First-principles data

CoMn2S2O4 (Cm), +1.6% strain along [010], no Poisson relaxation
functional: rev-vdW-DF2
density of states within about 0.2 eV of the Fermi level: 0.393 states/eV per atom
spin polarisation near the Fermi level: 72.90 %
largest spin moment on one atom: 2.785 μB

AlFeCo7Ta3 (P3m1)
functional: HSE06
remark: doubtful: it includes the strain energy of another functional's geometry
formation energy: -0.1 eV/atom

Ca2Se3 (P-1)
functional: LDA
volume: 25 Å³/atom

GaCr3N (Cmcm), lattice parameters set to Ti3GaN values
functional: HSE12s
calculated band gap: 0.0 eV

MgSnCl6 (P312)
functional: PBEsol+D3
shear modulus (Hill average): 22.20 GPa
Young's modulus (Hill average): 56.89 GPa
elastic constant C11: 70.69 GPa
elastic constant C12: 28.42 GPa
elastic constant C13: 29.82 GPa

Sn4Ti6Zr (R-3m)
functional: MS1
density of states within about 0.4 eV of the Fermi level: 0.989 states/eV per atom

SnSc2YC (P4/mmm)
functional: MACE-MPA-0 (machine-learned potential)
formation energy: -0.8 eV/atom

C8H4As2 (P21/c)
functional: rVV10
formation energy: 0.3 eV/atom

WNb5C3N3 (P3m1), (10-10) in-plane biaxial strain of -2.25%
functional: r2SCAN
lattice constant c: 16.82 Å
density: 9.404 g/cm³
mean distance to the nearest neighbour: 2.182 Å
shortest distance from W to its first shell of neighbours: 2.149 Å
longest distance from W to its first shell of neighbours: 2.215 Å
strain normal to the (10-10) plane: 1.477 %

MgTaOs2 (P4/mmm)
functional: PBEsol
elastic Debye temperature: 346.6 K

Mo5Ta2Ti (I4/mmm), uniaxially strained by -1.6% along [110]
functional: PET-MAD-S 1.6 (machine-learned potential)
volume: 16 Å³/atom

BiTa5 (Cmmm), lattice parameters set to Zr5Bi values
functional: HSE06
calculated band gap: 0.0 eV

ordered Hf0.5Ti0.5TaSeTe3 (P1)
functional: PET-OMat-S (machine-learned potential)
remark: doubtful: it includes the strain energy of another functional's geometry
formation energy: -0.6 eV/atom

Hf3TeS5 (P31m)
functional: HSE06+D3(BJ)
calculated band gap: 1.5 eV

Si2CGe (Cm), +1.5% (001) biaxial strain, out-of-plane dimension fixed
functional: PBEsol
calculated band gap: 0.0 eV

ordered LaAl0.5In0.5O3 (R-3)
functional: HSE12s
onset of strong absorption (10 per μm): 6.556 eV
reflectance at 589 nm: 11.25 %
refractive index at 589 nm: 2.009
extinction coefficient at 589 nm: 0.000
refractive index at 193 nm: 2.749
extinction coefficient at 193 nm: 0.042

ordered Hg0.5Zn0.5S0.75Se0.25 (R3m), lattice parameters set to Cd2Zn2S3Se values
functional: HSE06
calculated band gap: 1.2 eV

PbNiNa2O4 (P2/m)
functional: PBEsol
formation energy: -1.2 eV/atom

BaIn2 (P6/mmm)
functional: GAM
remark: doubtful: it relaxed to a cell whose proportions differ from the given one's by over 8%
formation energy: -0.2 eV/atom

Zr5Sc (Cm), at a pressure of 1 GPa
functional: PBEsol
lattice constant a: 11.53 Å
lattice constant b: 3.179 Å
lattice constant c: 7.501 Å
density: 6.231 g/cm³
mean distance to the nearest neighbour: 3.113 Å

HgSb2SeSCl2 (Cm), (100) in-plane biaxial strain of -2%
functional: GW (G0W0 from HSE06)
calculated smallest direct gap: 2.404 eV

Au4TeSe5 (I4/m)
functional: MACE-MPA-0 (machine-learned potential)
lowest optical phonon at the zone centre (negative if imaginary): 26.25 cm⁻¹

AlCd2LiTe4 (I-42m)
functional: HSE06
calculated band gap: 2.4 eV

ordered Sr2AsCl0.5Br0.5 (P-1)
functional: r2SCAN
volume: 32 Å³/atom